GW (G0W0@PBE) predicts that Al3PAs2 (space group P3m1, no. 156) (biaxial ε_∥ = +2%, (10-10) plane) has a computed direct band gap of 2.508 eV.
PET-MAD-S 1.6 (machine-learned potential) predicts that loellingite iron diarsenide (-3% strain applied along the [100] axis) has a ΔE vs. the undeformed cell of 12.43 meV atom⁻¹ and a longitudinal stress in uniaxial tension (+) or compression (−) of -8.783 GPa.